{"compound": "RuLa2Ba", "space_group": "R3m, No. 160", "system": "ruthenium-99 Mössbauer spectra", "method": "DFT-r2SCAN", "eQV_zz(Ru) [mm/s]": -0.37, "EFG Vzz (Ru) [×10²¹ V/m²]": -4.75, "ruthenium electric field gradient (EFG) asymmetry parameter": 0.00}
{"compound": "gamma-diindium triselenide", "system": "hole carriers", "method": "HSE06+SOC", "max. power factor/τ (T = 300 K) [×10¹⁰ W/(m K² s)]": 5.1, "max. power factor/τ (T = 600 K) [×10¹⁰ W/(m K² s)]": 11, "max. power factor/τ (T = 900 K) [×10¹⁰ W/(m K² s)]": 14}
{"compound": "Mo2OF8", "space_group": "C2/m", "method": "r²SCAN+U+rVV10 shifted to the HSE06 gap", "refractive index at a wavelength of 589 nm": 1.68}
{"compound": "Al3Ir2NiTi2Hf", "space_group": "Amm2, No. 38", "method": "DFT-r2SCAN", "EFG Vzz (Ir) [×10²¹ V/m²]": 34.0, "iridium electric field gradient (EFG) asymmetry parameter": 0.16, "magnitude of CQ(Ir) [MHz]": 671, "max. NQR freq. (Ir) [MHz]": 337}
{"compound": "C-type scandium(III) oxide", "system": "W(i), in the growth environment that most promotes this defect", "method": "r²SCAN with HSE06 band edges", "remark": "further charges may be stable", "formation energy (charge +6, Fermi level at VBM) [eV]": -9.70, "formation energy (charge +5, Fermi level at VBM) [eV]": -8.09, "formation energy (charge +4, Fermi level at VBM) [eV]": -6.09, "formation energy (charge +3, Fermi level at VBM) [eV]": -3.71, "formation energy (charge +2, Fermi level at VBM) [eV]": -0.79, "formation energy (charge +1, Fermi level at VBM) [eV]": 2.29}
{"compound": "CoFeTiSc", "space_group": "F-43m, No. 216", "method": "r²SCAN+SOC", "local orbital moment on Fe for spin quantisation along the c axis [μ_B]": 0.018, "local orbital moment on Co for spin quantisation along the c axis [μ_B]": 0.039, "orbital contribution to the Fe magnetic moment with spins oriented along the a axis [μ_B]": 0.021, "orbital contribution to the Co magnetic moment with spins oriented along the a axis [μ_B]": 0.039}
{"compound": "PbCsPO4", "space_group": "Pnma, No. 62", "system": "evaluated at temperature T = 300 K", "method": "DFT-r2SCAN", "median vg of heat-carrying phonons along the κ_max direction [km s⁻¹]": 1.1, "median heat-carrier lifetime in the most thermally conductive direction [ps]": 3.1}
{"compound": "HgLiNaBr4", "space_group": "Imma, No. 74", "method": "r²SCAN+rVV10", "EFG Vzz (Hg) [×10²¹ V/m²]": 2.82, "mercury electric field gradient (EFG) asymmetry parameter": 0.24, "magnitude of CQ(Hg) [MHz]": 26.4, "max. NQR freq. (Hg) [MHz]": 13.3}
{"compound": "BaB12H12", "space_group": "P31c", "system": "at 600 K", "method": "DFT-r2SCAN", "percentage of the inverse lifetime of heat-carrying phonons due to four-phonon collisions": 12, "percentage contribution of tunneling to thermal conductivity": 20}
{"compound": "La2Si2O7", "space_group": "P1", "method": "GW (G0W0@r²SCAN)", "calculated bandgap [eV]": 7.12}
{"compound": "MnTi6P2", "space_group": "P-62m, No. 189", "method": "r²SCAN+SOC", "local orbital moment on Mn for spin quantisation along the c axis [μ_B]": 0.005, "orbital contribution to the Mn magnetic moment with spins oriented along the a axis [μ_B]": 0.002}
{"compound": "SrB5O7F3", "space_group": "Cmc21, No. 36", "system": "evaluated at temperature T = 600 K", "method": "DFT-r2SCAN", "frequency at 50% cumulative lattice thermal conductivity [cm-1]": 81}
{"compound": "Zn2Au2Ca3P4", "space_group": "P-3m1, No. 164", "system": "gold-197 Mössbauer spectra", "method": "DFT-r2SCAN", "Au quadrupole splitting [mm/s]": 6.07, "EFG Vzz (Au) [×10²¹ V/m²]": 57.3, "gold electric field gradient (EFG) asymmetry parameter": 0.00}
{"compound": "Au5Pd4Hf", "space_group": "P-1, No. 2", "method": "DFT-r2SCAN", "hafnium electric field gradient (EFG) asymmetry parameter": 0.44}
{"compound": "Na3Cd2OsO6", "space_group": "C2/m", "system": "189Os Mössbauer spectrum", "method": "DFT-r2SCAN", "eQV_zz(Os) [mm/s]": -3.17, "EFG Vzz (Os) [×10²¹ V/m²]": -4.45, "osmium electric field gradient (EFG) asymmetry parameter": 0.27}
{"compound": "BaSbO2Cl", "space_group": "Cmcm, No. 63", "system": "Sn(Sb), in the growth environment that most promotes this defect", "method": "r²SCAN with HSE06 band edges", "midgap formation energy [eV]": 0.51}